2H-AlN, defect pair of Al-site Mg and Al-site Ca (Mg_Al–Ca_Al), charge -1, spin 1/2, about Cs symmetry, nucleus: N with 2 Al at 1.86 Å, 1 Mg at 2.08 Å and 1 Ca at 2.19 Å, with the most spin; PBEsol on HSE06 geometries; ¹⁴N isotropic hyperfine coupling constant 15.0 MHz; nitrogen-14 anisotropic hyperfine parameter (A∥ − a)/2 27.5 MHz; ¹⁴N quadrupole coupling constant e²qQ/h 4.01 MHz; ∫(ρ↑ − ρ↓) dV over the atom's Voronoi cell 0.591 electrons
H interstitial near the amorphous Al2O3/monolayer MoS2 interface, 5.7 Å inside a-Al2O3 from interface 2, coordinated by 1 O (q = +1) or 2 Al (q = -1); HSE06+D3(BJ) (remark: one site in one model; its depth differs with its charge; this method missed its lab check); effective correlation energy U for defect charge q = 0 -4.21 eV
amorphous In-Zn oxide (In:Zn = 1:1), In atom (bonded to 6 O; 2.71 Å from the defect) at interstitial H (charge +1; as a hydroxyl; nearest metals In at 2.6 Å, In at 2.7 Å, In at 2.7 Å, In at 2.8 Å and In at 2.9 Å); r2SCAN (remark: such values missed their lab check, which had only other elements; a learned potential made the glass; the sign means little, as η is near 1); C_Q (e²qQ/h) of ¹¹⁵In -220 MHz; EFG asymmetry parameter η 0.99
ZnO (space group P63mc) doped with 1.2×10²¹ cm⁻³ Re (2.78% of the Zn sublattice), periodic neutral dopants, r2SCAN lattice of the undoped material, dopant site symmetry 1, SOC not included; TASK on r2SCAN geometries (remark: not checked against measurements; another form is close in energy, and other methods may prefer it); calculated average energy of the lowest in-gap majority-spin Re d state, referenced to the valence band maximum 0.27 eV; calculated bottom of the lowest majority-spin Re d level in the gap (above the valence band edge) 0.26 eV; calculated upper bound of the lowest majority-spin Re d level within the band gap, measured from the VBM 0.29 eV; filling of the lowest majority-spin Re d level in the gap 100 %; share on Re of the lowest majority-spin Re d level in the gap 60 %
Co_i in amorphous Al2SiO5, ensemble mean over amorphous models, lowest-energy site in each; PBEsol on r2SCAN geometries (remark: not checked against measurements; a learned potential made the glass); transition level ε(+/2+) measured from the VBM 1.94 eV; transition level ε(0/+) measured from the VBM 2.38 eV; transition level ε(-/0) measured from the VBM 3.54 eV
amorphous In-Ga-O with In:Ga = 1:2, In atom (bonded to 6 O at 2.11 to 2.29 Å), defect-free quenched configuration #7; HSE06 on r2SCAN geometries (remark: such values missed their lab check, which had only other elements; a learned potential made the glass); C_Q (e²qQ/h) of ¹¹⁵In 112 MHz
dissociation of adsorbed CCHCHCCHC into adsorbed CHCCHCHC and adsorbed carbon on the Mo/Si-terminated tetragonal MoSi2(110) surface; harmonic transition-state theory on optB88-vdW//rev-vdW-DF2 (remark: the same calculation in rev-vdW-DF2 missed its lab check on barriers); log10 k_fwd (s⁻¹) at 200 °C -4.4; log10 k_fwd (s⁻¹) at 300 °C -1.2; log10 k_fwd (s⁻¹) at 400 °C 1.0; log10 k_b (s⁻¹ per site, unit coverages) at 300 °C 0.2
fluorinated α-Al2O3(0001), θ(F) = 15.3 nm⁻², top Al atom (originally bonded to 3 O and 3 F) carrying 2 SCH3 (the surface has 2 F fewer), 1.37 nm² supercell; r2SCAN+rVV10 (remark: a state may be metastable); Bader charge of the Al atom 2.54 e; total Bader charge on the ligands -1.48 e; outward relaxation of the Al atom 0.14 Å; shortest aluminum–surface bond length 1.79 Å; number of remaining Al–surface bonds 4
lone Al atom adsorbed on Ir(111) with both in-plane lattice constants expanded by 1.5%; r2SCAN+rVV10 (remark: the program warned about an electronic state); shortest distance to an Ir atom at the most stable adsorption site 2.43 Å; adatom z coordinate at its ground-state site, with the clean surface's topmost atom at z = 0 1.77 Å; atoms-in-molecules (AIM) charge at the lowest-energy site 1.50 e; unsigned Hirshfeld spin moment of the adatom in its ground-state adsorption site 0.00 μ_B
the reaction Hf(N(CH3)2)Cp(NH)* + H* → HfCp(NH)* + HN(CH3)2* on Hf/N-terminated HfN(100); r2SCAN+rVV10//rev-vdW-DF2 (remark: the same calculation in rev-vdW-DF2 missed its lab check; a lower minimum lies just before the saddle); activation energy relative to the separately adsorbed reactants 2.15 eV
gaseous AgCl, name: silver monochloride; CCSD(T)//ωB97X-D3(BJ); adiabatic electron affinity (EA_a) 1.55 eV
AlCl3 adsorbed on Al-terminated Al3Ti(110) precovered with 15.0 F per nm², 1.4 nm² cell; RPBE//rev-vdW-DF2 (remark: the same calculation in rev-vdW-DF2 missed its lab check on clean surfaces; the surface itself rearranges; the layer rearranges into a lower form than its reference; an adsorbed state may be short-lived; may include a further rebuilding of the surface); E_ad (negative = bound) -0.40 eV